Computed values

crystal  system  functional  remark  r(O-Si) [Å]  O–In bond length to the adsorbate [Å]
amorphous SiO2 with 4.1 OH groups/nm²  surface O atom (bonded to Si, and to In of the adsorbate; 1.6 Å below the adsorbate-free surface's top heavy atom) beside the adsorbed product of the step O-H* + (O)2InMe* → (O)3In* + CH4 (earlier: InMe3 binds at O-H and loses Me as CH4, then the grafted group loses Me as CH4 to another O-H), coverage 0.69 per nm²  r2SCAN+rVV10  one small patch, and a learned potential made the glass; the surface is metastable, as it has a lower form; the product may have lower forms  1.60  2.01